NiAl (nickel monoaluminide) in #221, free-standing (110) slab, 1.21 nm thick,, slab of 6 atomic layers, ordered N adlayer (8.6 atoms/nm²) on the top surface; DFT-r2SCAN (remark: the adsorbed layer is unstable against desorbing as molecules); height of N above the film's highest atom 0.62 Å; shortest distance from adsorbed N to Al 1.78 Å; shortest distance from adsorbed N to Ni 1.79 Å
Al₃Sc (scandium trialuminide) in #221, free-standing (111) slab, 3.07 nm thick,, slab of 13 atomic layers, ordered N adlayer (3.5 atoms/nm²) on the top surface; DFT-r2SCAN; height of N above the film's highest atom 0.62 Å; shortest distance from adsorbed N to Al 1.82 Å; shortest distance from adsorbed N to Sc 1.98 Å
WSi2 in I4/mmm, free-standing 0.68 nm thick (110) film, 3 atomic layers, with 5.6 N atoms/nm² adsorbed in an ordered layer on the top face; DFT-r2SCAN; height of N above the film's highest atom 1.06 Å; shortest distance from adsorbed N to Si 1.84 Å; shortest distance from adsorbed N to W 2.00 Å
RhAl (rhodium aluminide) in #221, free-standing (110) slab, 1.05 nm thick,, slab of 5 atomic layers, ordered N adlayer (8 atoms/nm²) on the top surface; DFT-r2SCAN (remark: magnetic here, unlike the bulk, perhaps spuriously; the adsorbed layer is unstable against desorbing as molecules); height of N above the film's highest atom 0.75 Å; shortest distance from adsorbed N to Al 1.81 Å; shortest distance from adsorbed N to Rh 1.98 Å
RuAl (ruthenium aluminide) in #221, free-standing (110) slab, 0.63 nm thick,, slab of 3 atomic layers, ordered N adlayer (7.9 atoms/nm²) on the top surface; DFT-r2SCAN; height of N above the film's highest atom 1.01 Å; shortest distance from adsorbed N to Al 1.88 Å; shortest distance from adsorbed N to Ru 1.93 Å
TaN (tantalum nitride) in #187, free-standing (0001) slab, 0.72 nm thick,, 5-atomic-layer slab, Ta termination on both surfaces, ordered N overlayer adsorbed on the upper one at a coverage of 6.7 atoms/nm²; DFT-r2SCAN; height of N above the film's highest atom 1.04 Å; shortest distance from adsorbed N to Ta 1.94 Å
Ir (iridium) in #225, free-standing (111) slab, 1.78 nm thick,, slab of 8 atomic layers, ordered N adlayer (7.8 atoms/nm²) on the top surface; DFT-r2SCAN (remark: the adsorbed layer is unstable against desorbing as molecules); height of N above the film's highest atom 1.12 Å; shortest distance from adsorbed N to Ir 1.92 Å
CoSi (cobalt monosilicide) in #198, free-standing (100) slab, 0.66 nm thick,, 12-atomic-layer slab, both surfaces Co/Si-terminated and cut 0.87 Å above the next Co/Si layer, ordered N adlayer on the top surface at 5.2 atoms/nm²; DFT-r2SCAN (remark: magnetic here, unlike the bulk, perhaps spuriously); height of N above the film's highest atom 0.52 Å; shortest distance from adsorbed N to Si 1.70 Å; shortest distance from adsorbed N to Co 2.07 Å
IrAl in #221, free-standing (110) slab, 1.06 nm thick,, slab of 5 atomic layers, ordered N adlayer (7.9 atoms/nm²) on the top surface; DFT-r2SCAN (remark: the adsorbed layer is unstable against desorbing as molecules); height of N above the film's highest atom 0.73 Å; shortest distance from adsorbed N to Al 1.83 Å; shortest distance from adsorbed N to Ir 1.97 Å